Simulation summary

TiNi6Bi [P4/mmm] was studied in r2SCAN, where its D(E) averaged from about 0.2 eV below to about 0.2 eV above E$_F$ equals 0.520 states/eV per atom.
Co$_6$FeGe [P-6m2] was studied in MS-PBEl, where its D(E) averaged from about 0.2 eV below to about 0.2 eV above E$_F$ equals 0.774 states/eV per atom, its spin polarization near the Fermi level equals -55.02 % and its largest local spin magnetic moment μ$_{spin}$ equals 2.723 Bohr magnetons.
MnNb4 [C2/m] was studied in PBEsol, where its D(E) averaged from about 0.2 eV below to about 0.2 eV above E$_F$ equals 0.838 states/eV per atom.
Within BEEF-vdW, 4H-Ag is found to have a D(E) averaged from about 0.2 eV below to about 0.2 eV above E$_F$ of 0.283 states/eV per atom and a mean magnitude of the group velocity on the Fermi surface of 13.92 10⁵ m/s.
Co$_6$MoNb [P4/mmm] was studied in r2SCAN, where its D(E) averaged from about 0.2 eV below to about 0.2 eV above E$_F$ equals 0.870 states/eV per atom, its spin polarization near the Fermi level equals -53.98 %, its VRH shear modulus G equals 98.64 GPa, its isotropic Young's modulus in the Voigt–Reuss–Hill (VRH) scheme equals 257.3 GPa, its single-crystal elastic constant C11 equals 279.4 GPa and its single-crystal elastic constant C12 equals 179.9 GPa.
Within GAM, Zr5TaGe4 [P4/m] (+1% biaxial strain in the (001) plane) (remark: doubtful: the k-mesh, or the interpolation on it, may be too coarse) is found to have a D(E) averaged from about 0.2 eV below to about 0.2 eV above E$_F$ of 0.587 states/eV per atom.
Within GAM, V$_2$Zr$_2$SiGe [I4mm] is found to have a D(E) averaged from about 0.2 eV below to about 0.2 eV above E$_F$ of 0.549 states/eV per atom.
NiCo$_2$Ge [P4/mmm] was studied in PBEsol (remark: doubtful: it relaxed to a cell whose proportions differ from the given one's by over 8%), where its D(E) averaged from about 0.2 eV below to about 0.2 eV above E$_F$ equals 1.376 states/eV per atom, its mean magnitude of the group velocity on the Fermi surface equals 1.431 10⁵ m/s, its spin polarization near the Fermi level equals -57.02 %, its VRH shear modulus G equals 96.24 GPa, its isotropic Young's modulus in the Voigt–Reuss–Hill (VRH) scheme equals 252.0 GPa and its single-crystal elastic constant C11 equals 320.5 GPa.
Within BEEF-vdW, Ga$_2$In [I4/mmm] (+2% biaxial strain in the (001) plane) is found to have a D(E) averaged from about 0.2 eV below to about 0.2 eV above E$_F$ of 0.447 states/eV per atom and a mean magnitude of the group velocity on the Fermi surface of 12.34 10⁵ m/s.
In$_2$AuNi$_3$ [P6/mmm] was studied in r2SCAN, where its D(E) averaged from about 0.2 eV below to about 0.2 eV above E$_F$ equals 0.730 states/eV per atom.
Within PBEsol, NiPtFe$_3$Ti [Pm] (on the lattice of MnFe3PtNi) is found to have a D(E) averaged from about 0.2 eV below to about 0.2 eV above E$_F$ of 0.930 states/eV per atom, a spin polarization near the Fermi level of -9.07 % and a largest local spin magnetic moment μ$_{spin}$ of 2.265 Bohr magnetons.
body-centered cubic Nb (+0.8% biaxial strain in the (110) plane) was studied in r²SCAN+rVV10, where its D(E) averaged from about 0.2 eV below to about 0.2 eV above E$_F$ equals 1.472 states/eV per atom, its mean magnitude of the group velocity on the Fermi surface equals 5.763 10⁵ m/s, its energy relative to the unstrained structure equals 1.301 meV atom⁻¹ and its direction-averaged in-plane stress σ$_{ip}$ (positive for tension) equals 1.329 GPa.
AlPd$_3$SnNi [P-6m2] was studied in r2SCAN, where its D(E) averaged from about 0.2 eV below to about 0.2 eV above E$_F$ equals 0.440 states/eV per atom.
Ga$_3$B$_2$P$_2$Sb$_3$ [I-4m2] was studied in SCAN, where its D(E) averaged from about 0.2 eV below to about 0.2 eV above E$_F$ equals 0.069 states/eV per atom.
Within r²SCAN+rVV10, Ir$_4$W [I4/m] is found to have a D(E) averaged from about 0.2 eV below to about 0.2 eV above E$_F$ of 0.779 states/eV per atom.
AuPd$_5$C$_2$ [C2] was studied in PBEsol, where its D(E) averaged from about 0.2 eV below to about 0.2 eV above E$_F$ equals 0.326 states/eV per atom.
Ti$_7$Ag [Fm-3m] was studied in revTPSS, where its D(E) averaged from about 0.2 eV below to about 0.2 eV above E$_F$ equals 1.886 states/eV per atom.
CoNi$_2$Si [F-43m] was studied in r2SCAN, where its D(E) averaged from about 0.2 eV below to about 0.2 eV above E$_F$ equals 1.016 states/eV per atom, its mean magnitude of the group velocity on the Fermi surface equals 1.957 10⁵ m/s, its VRH shear modulus G equals 40.74 GPa, its isotropic Young's modulus in the Voigt–Reuss–Hill (VRH) scheme equals 115.9 GPa, its single-crystal elastic constant C11 equals 247.3 GPa and its single-crystal elastic constant C12 equals 247.0 GPa.
Within r2SCAN, Au2CuSbS4 [I-42m] (on the lattice of Ag2CuSbS4) is found to have a D(E) averaged from about 0.2 eV below to about 0.2 eV above E$_F$ of 0.241 states/eV per atom.
Within rMGGAC, Cd$_3$GeO [Pm-3m] is found to have a D(E) averaged from about 0.2 eV below to about 0.2 eV above E$_F$ of 0.274 states/eV per atom.
MnRhZr$_4$ [I422] was studied in r2SCAN, where its D(E) averaged from about 0.2 eV below to about 0.2 eV above E$_F$ equals 0.990 states/eV per atom.
Al$_4$CuAg$_3$ [Pmmm] was studied in PBEsol, where its D(E) averaged from about 0.2 eV below to about 0.2 eV above E$_F$ equals 0.358 states/eV per atom.
Within PBEsol+SOC, Zr2Ge [P4/nmm] is found to have a D(E) averaged from about 0.2 eV below to about 0.2 eV above E$_F$ of 0.660 states/eV per atom.
Within HSEsol, IrB [Cmcm] (+3% biaxial strain in the (010) plane) is found to have a D(E) averaged from about 0.2 eV below to about 0.2 eV above E$_F$ of 0.067 states/eV per atom, an energy relative to the unstrained structure of 37.49 meV atom⁻¹ and a direction-averaged in-plane stress σ$_{ip}$ (positive for tension) of 17.61 GPa.